At the r2SCAN+rVV10 level, an isolated slab with 2 metal-atom layers built from bulk P21/c ZrO2 in the (-111) orientation (after adsorption of 4 H2O per 44 Å² on each of the two surfaces) (remark: not checked against measurements) shows a mean cation–OH bond distance for 2-fold coordinated OH at the surface of 2.20 Å, an average q_Bader of surface OH bound to 2 cations of -0.71 e, an average QTAIM charge of surface H2O without cation coordination of -0.02 e, an average M–H2O bond length for surface H2O coordinated to 1 cation of 2.37 Å and an average Bader charge per surface H2O with 1 cation neighbor of 0.00 e.
According to optB88-vdW//r2SCAN+rVV10, the reaction Mo(cht)(CO)3 → Mo(cht)(CO)2* + CO (Mo(cht)(CO)3 = tricarbonyl(cycloheptatriene)molybdenum) at a full inhibitor layer of acetic acid (bound by AcOH + OH* → C2H3O2* + H2O; 3.4 per nm²) on amorphous SiO2 with 4.1 OH per 100 Å² of surface (lateral cell area: 1.45 nm²) (remark: not checked against measurements; a spectator ligand has slipped on or left its metal; one patch of a glass that a learned potential made; the slab has a lower form) has a final-state energy with products adsorbed, relative to reactants at infinite separation of 1.23 eV.
According to r2SCAN ΔSCF on r2SCAN+rVV10 geometries, an O atom (bonded to H and C, and to Cu of the surface) of intact adsorbed ethylene glycol on Cu(111) (clean surface) (coverage = 1.14/nm2) has an O 1s core-electron binding energy (CEBE) from EF on a scale anchored to one measured line of 532.87 eV.
According to r2SCAN on HSE06 geometries, a Ge(N) center in β-Si3N4 (charge 0, spin 1/2, on the N site with 3 Si at a mean 1.73 Å, about C3h symmetry, nucleus: Si with 4 N at 1.74 to 1.76 Å, 3.37 Å from the atom with the most spin, mean of 6 alike) (remark: this charge is never the stable one; the isotropic part lacks core polarization) has a ²⁹Si isotropic hyperfine coupling constant of 2.05 MHz and a ²⁹Si anisotropic hyperfine parameter b (with A∥ = a + 2b) of -0.30 MHz.
According to PBEsol + non-self-consistent spin-orbit coupling on rescaled r2SCAN geometries, a freestanding (112) thin film (t = 0.45 nm) of tetragonal NbAs in I41md (4 atomic layers thick, inequivalent surfaces, Nb termination on top, current in the [1-10] direction at 300 K) (remark: not checked against measurements; gapped, so only thermal carriers conduct and the value is very unsure) has a Sharvin conductance per unit width of 0.207 G₀/nm, a ballistic conductance per unit cross-sectional area of 0.0358 ×10¹⁵ S/m², a ballistic conductance per unit area normalised by its bulk value of 0.684 and a σ/σ_bulk (same constant τ) of 0.295.
At the LC-ωPBE-D3(BJ)/SMD//B3LYP-D4 level, the aqueous cleavage of the Si-H bond of Si(OSiH3)2(SiH3)-H (a cluster model of silicon's native oxide) by water (associative reaction in pure water with 3 more waters included explicitly) (remark: this method missed its lab check) shows a Gibbs free energy of the reactant complex relative to the separated reactants at 25 °C of 29.0 kJ/mol, a ΔG_TS1 vs. isolated reactants (Si–O bond making plus 2 H transfers, T = 25 °C) of 84.1 kJ/mol, a Gibbs free energy change for forming the intermediate adduct from the separated reactants at 25 °C of 75.2 kJ/mol, a free-energy change at 25 °C on going from the separated reactants to the second transition state (in which Si–H breaks and 2 H transfers occur) of 95.3 kJ/mol and a G(product complex) − G(separated reactants) at 25 °C of -74.9 kJ/mol.
According to r2SCAN ΔSCF on r2SCAN+rVV10 geometries, a C atom (bonded to O, and to Ru of the surface) of intact adsorbed CO on O-precovered Ru(0001) (0.25 ML, hcp sites, 2×2) (coverage = 0.99/nm2) has a C 1s core-electron binding energy (CEBE) from EF on a scale anchored to one measured line of 285.58 eV.
According to r2SCAN+rVV10, a free-standing α-Al2O3(01-12) slab (corundum, R-3c) with 8 cation layers (1 adsorbed NH3 per face per 24 Å² surface unit cell, indices based on a 4.8 × 4.8 × 13.0 Å unit cell) (remark: not checked against measurements; sensitive to the arrangement of H; the k-mesh can miss a band edge) has an electron affinity (EA) based on the bulk conduction band edge, averaged over the top and bottom surfaces of -2.45 eV.
According to rev-vdW-DF2, the band of the symmetric stretch of H bonded to two Si (one mode per cell) at the reacting site after the step Si2H5* → SiH* + SiH4(g) (at two bonded surface atoms (Si-Si2H5 and Si-H)) on otherwise hydrogen-covered silicon (110) face (lateral cell size 1.3 nm²) (remark: the product may have lower forms) has an ω_harm of 890 cm^-1.
At the HSE06 on r2SCAN geometries level, an O atom (bonded to 2 Ga and 1 Zn; 2.97 Å from the defect) at an O vacancy (charge +2; the missing O was bonded to 2 Ga and 1 Zn; nearest metals Zn at 2.8 Å, Ga at 3.0 Å, Ga at 3.1 Å, Ga at 3.1 Å and Zn at 3.1 Å) in a-InGaZnO4 (low density, 5.24 g/cc) (remark: such values missed their lab check; a learned potential made the glass; includes a lasting rearrangement of the glass) shows a ¹⁷O NMR quadrupolar coupling parameter C_Q of 4.53 MHz.
At the vdW-DF2 level, HfCl4 adsorbed on bare RuO2(110) (coverage 0.85 per nm², intact) (remark: the same calculation in r2SCAN+rVV10 missed its lab check; partly dissociated, with a bond stretched by over 18%) shows a ΔE_ads (negative means binding) of -2.31 eV.
At the CCSD(T)//ωB97X-D3(BJ) level, electron-impact cracking of IrFCl3 gas to IrCl3⁺ + F + 2e⁻ (remark: not checked against measurements; a ground state's spin is unsure) shows a thermochemical onset at 0 K of 12.53 eV.